Calculated properties

At the r2SCAN+SOC level, a Rb-for-Ba substitution (Rb_Ba) in Ba-Sr-Ga compound Ba2SrGa in P4/mmm (1 out of 16) (remark: doubtful: it includes the strain energy of another functional's geometry) shows a ΔE_sub of 0.94 eV.

At the MS-B86bl level, a neutral vacant Te site (Vac_Te) (site 2 of 4) in SnHfS2Te2 in P3m1 (simulation box of 36 atoms) shows a density of electronic states g(E) within roughly 0.4 eV on either side of the Fermi level of 0.382 states/eV per atom.

According to PBEsol, the (110) surface of Ti-V-Ru compound TiV2Ru in F-43m (d_slab = 8.5 Å) has a density of electronic states g(E) within roughly 0.2 eV on either side of the Fermi level of 1.254 states/eV per atom.

At the HISS level, the PdRb2F3Cl(110) surface in Amm2 (d_slab = 8.9 Å) shows a CBM depth below vacuum of 2.05 eV.

At the r2SCAN level, Nb substituting for In in Ni3In in P63/mmc (1 in 6) shows a density of electronic states g(E) within roughly 0.4 eV on either side of the Fermi level of 0.951 states/eV per atom and a max. atomic spin moment m_s of 0.159 μ_B.

At the PBE0 level, a neutral vacant Te site (Vac_Te) (site 4 of 9) in InBi2Sb3Te9 in P3m1 (simulation box of 45 atoms) shows a theoretical maximum bandgap in the neighbourhood of the Fermi energy of 1.003 eV and a theoretical gap between the highest occupied and lowest unoccupied levels of 1.003 eV.

According to PET-OMat-S (machine-learned potential), the In3B2PAs4(100) surface in Imm2 (d_slab = 5.7 Å) has a specific surface energy of 0.42 J m⁻².

At the PBEsol level, a neutral V vacancy (site 1 of 3) in V10Si6C in P-31m (34-atom cell, from the pure elements) shows a defect formation energy of 2.19 eV.

According to TM, a neutral vacant Rh site (Vac_Rh) (5-fold site) in lanthanum rhodium aluminum silicide (La2Rh3AlSi4) in P-4m2 (simulation box of 30 atoms) has a density of electronic states g(E) within roughly 0.4 eV on either side of the Fermi level of 0.507 states/eV per atom.

At the rVV10 level, neutral interstitial He (He_i) in thallium gold oxide (TlAu3O6) in C2/m (30-atom supercell, elemental reference states) shows a defect formation energy of 0.49 eV.

At the N12 level, the Ca-Ag-In compound CaAg6In6 in C2/m shows a density of electronic states g(E) within roughly 0.4 eV on either side of the Fermi level of 0.343 states/eV per atom.

According to HSE06, the (100) surface of rhodium zinc antimonide (Rh4Zn3Sb) in I4/mmm (d_slab = 10.8 Å) has a WF of 4.67 eV.

According to r2SCAN, a neutral In-on-Ga antisite defect (In_Ga) (site 3 of 3) in indium gallium phosphide (InGa5P6) in P-4m2 (simulation box of 24 atoms) has an average outward relaxation of the first-neighbor shell around the defect of 0.133 Å and a greatest distance moved by any host atom of 0.142 Å.

At the PET-OMAD-S+D3(BJ) (machine-learned potential) level, lead zinc telluride (PbZnTe2) in P3m1 shows a ΔH_f of -0.10 eV atom⁻¹.

At the N12 level, the Pd-Ni-Au-Sn compound PdNiAu2Sn6 in P2_1/c shows a density of electronic states g(E) within roughly 0.4 eV on either side of the Fermi level of 0.425 states/eV per atom.

According to optPBE-vdW, Hg4Cd3STe6 in Cm (remark: doubtful: it includes the strain energy of another functional's geometry) has a ΔH_f of -0.23 eV atom⁻¹.

At the r2SCAN level, Na substituting for Cd in CdSe in Fm-3m (1 in 16) (remark: doubtful: a label or description may not fit the structure that was computed) shows an average distance from the dopant site to its 6 nearest neighbors of 2.948 Å.

At the r2SCAN level, Ta3VMn2Os2 in I4mm shows a mean atomic volume of 14.5 Å3/atom.

At the r2SCAN+D3(BJ) level, N substituting for O in Ba2YAuO6 in Fm-3m (1 in 24) shows a net spin magnetic moment per cell of 1 μ_B and a max. atomic spin moment m_s of 0.682 μ_B.

According to LDA, the Zr-In-Bi compound Zr10In3Bi3 in P-62m has a density of electronic states g(E) within roughly 0.4 eV on either side of the Fermi level of 0.742 states/eV per atom.

At the r2SCAN level, a neutral native Ti interstitial (Ti_i) in titanium arsenide (Ti4As3) in I-43d (simulation box of 28 atoms) shows a greatest distance moved by any host atom of 0.316 Å.

At the PBEsol level, the Ir-Pt compound IrPt3 in Pm-3m shows a ΔH_f of 0.08 eV atom⁻¹.

According to PBEsol, Ni3Nb2Si Laves phase has a mean atomic volume of 12.7 Å3/atom.

According to HSE06, a neutral S-on-Se antisite defect (S_Se) (next to 4 Zn) in Zn3Cd2S2Se3 in Cm (simulation box of 30 atoms) has a theoretical maximum bandgap in the neighbourhood of the Fermi energy of 1.752 eV and a theoretical gap between the highest occupied and lowest unoccupied levels of 1.752 eV.